Simulation summary

## hexagonal intermetallic La₂MgAl₃ [P6₃/mmc]
DFT (r2SCAN) results
interband contribution to ε2 at 3 eV: 13
interband contribution to ε2 at 5 eV: 7.1

## CaLaNi6Pd2B2 [P6/mmm]
DFT (r2SCAN) results
interband contribution to ε2 at 3 eV: 14
interband contribution to ε2 at 5 eV: 6.6